[r²SCAN] Pd4CuIn3 (P4/mmm): volume = 16.3 Å3/atom
[r²SCAN] YMg14Nb (Amm2): formation energy from the elements = 0.07 eV per atom